Mn2AlSi (manganese aluminum silicide) (#139), (1 0 0) surface plane, 7.5 Å thick film
functional: HSE
density of states within about 0.2 eV of the Fermi level: 0.348 states/eV per atom
spin polarisation near the Fermi level: -31.68 %
largest spin moment on one atom: 3.935 μB

intermetallic YAuAgIn (#216)
functional: r²SCAN
calculated band gap: 0.00 eV

GaAl5N3P3 (#156), Ge atom occupying a P lattice site (GeP) (next to 4 Al), substituted fraction x = 1/12
functional: SevenNet-0+D3(BJ) (machine-learned potential)
substitution energy: 1.23 eV

GeO2, (001)-oriented film, t ≈ 10 Å, outermost O atoms replaced with S
functional: GGA-PBEsol
calculated band gap: 2.09 eV